Computed values

compound, system, theory, remark, "energy barrier to polarisation reversal, ΔE_b [meV per formula unit]"
wurtzite Al0.67Sc0.33N with Mg on 8.33% of the cation sites and O on 8.33% of the anion sites, "stress-free, one quasi-random Al28Sc16Mg4N44O4 cell, lowest unconstrained path found for polarization reversal in 48 formula units", r²SCAN, not checked against measurements, 58.8